First-principles data

Li2Mg (Cmcm), (100) surface plane, film thickness 9.8 Å by DFT (PBEsol) → work function 3.54 eV
Al4Co (P-1) by MACE-MPA-0 (machine-learned potential) → volume 14.6 Å³ per atom
Sc2Te3 (R-3m), 2D sheet, layer count 1 by vdW-DF-cx → mean electron effective mass 0.47 electron masses
Nb2VSi6 (C222) by DFT (r2SCAN) (remark: doubtful: it includes the strain energy of another functional's geometry) → formation energy -0.49 eV per atom
GeSiO4 (Pmn21), (100) surface plane, film thickness 8.3 Å by DFT (PBEsol) → electron affinity 5.72 eV
SrNi2As2 (I4/mmm), (100) surface plane, film thickness 8.3 Å by DFT (PBE) → density of states within about 0.2 eV of the Fermi level 0.695 states/eV per atom
Sn2S3Se, 2D sheet by r2SCAN+D3(BJ) → electron affinity 5.23 eV
Ga3AsBi2 (Cm), neutral Ga-on-As antisite defect (Ga_As), 30-atom supercell by DFT (PBE) → density of states within about 0.4 eV of the Fermi level 0.194 states/eV per atom